First-principles data

Crystal & Symmetry & System & Theory & Theoretical band gap [eV] \\
\hline
SnSi2Ge3 & P3m1 & -1% uniaxial strain along [0001] & PBE & 0.00 \\
LaInN$_{2}$ & P4/mmm, no. 123 & - & HSEsol & 0.00 \\